Simulation summary

Bi4AsTe2Se2Br [Cm] by PBE+D3 (remark: doubtful: it includes the strain energy of another functional's geometry) -> E_mix (ref. Bi4AsTe4Br and Bi4AsSe4Br, both C2/m) 0.286 meV/atom
Bi4AsTeSe3Br [Cm] by PBEsol+D3(BJ) -> E_mix (ref. Bi4AsTe4Br and Bi4AsSe4Br, both C2/m) 5.826 meV/atom